Computed values

According to DFT (PBEsol), the (110) face of tetragonal Mo4BSi [P4/mcc] (t_film = 8.1 Å) has an electronic DOS in a window of about ±0.2 eV centered on the Fermi energy of 0.856 states/eV per atom.

At the HSE06 hybrid DFT level, the (100) face of monoclinic W2NiP3 [C2/m] (t_film = 18.2 Å) shows an electronic DOS in a window of about ±0.2 eV centered on the Fermi energy of 0.336 states/eV per atom.